Calculated properties

GaHf6P2 (P-62m), (10-10) surface, film thickness 6.2 Å by r²SCAN -> surface formation energy 1.9 J/m2
As3In5SnTe (P1) by PET-OMat-S (machine-learned potential) -> formation energy per atom -0.2 eV/atom
AuAg5 (P-62m), (10-10) surface, 12.9 Å film by GGA-PBEsol -> electron work function 4.3 eV
Ca2Pd3 (Cmce), (110) surface, film thickness 9.4 Å by GGA-PBEsol -> density of states within about 0.2 eV of the Fermi energy 0.471 states/eV per atom
SrPdAuSi2 (I-4m2), In substituting for Si, 1 in 10 by r2SCAN+SOC -> density of states within about 0.4 eV of the Fermi energy 0.402 states/eV per atom
Se4Te3 (C2/m), Se_Te^× (site 1 of 2), 35-site supercell, μ_Te at the Te-rich limit by rev-vdW-DF2 (remark: doubtful: it includes the strain energy of another functional's geometry) -> formation energy 0.0 eV
BrF4K (I4/mcm), Na_K, 1 of 4 replaced by r²SCAN -> substitution energy 0.5 eV
NaRhSe2 (R-3m), (11-20) surface, film thickness 5.7 Å by DFT-LDA -> electron work function 4.4 eV
Ga6PAs5 (C2), neutral As vacancy (site 3 of 3), 36-atom cell by HSE -> calculated widest gap in the density of states around EF 0.695 eV, calculated energy gap between occupied and unoccupied states 0.000 eV
Ge3Lu3Ru2 (Cmcm) by r²SCAN -> density of states within about 0.4 eV of the Fermi energy 0.404 states/eV per atom
Sc5Rh6Ga (Immm) by r²SCAN -> density of states within about 0.4 eV of the Fermi energy 0.310 states/eV per atom
AgBaTe3Y (Cmcm) by HSE -> calculated widest gap in the density of states around EF 1.399 eV, calculated energy gap between occupied and unoccupied states 1.399 eV
SSe4TeZr3 (P3m1), Se_Te^×, relative to the pure elements, supercell of 36 atoms by rVV10 -> formation energy -0.7 eV
Y4SiAs2Se (I-4m2), (100) surface, 5.7 Å film by MACE-MPA-0 (machine-learned potential) -> surface formation energy 0.8 J/m2
Hf2S4Te2Zr (P-3m1), Te_S^× (next to 3 Hf), 36-atom host supercell by MS-PBEl -> density of states within about 0.4 eV of the Fermi energy 0.234 states/eV per atom
Ga3GePd4 (R3) by GGA-PBEsol -> density of states within about 0.4 eV of the Fermi energy 0.237 states/eV per atom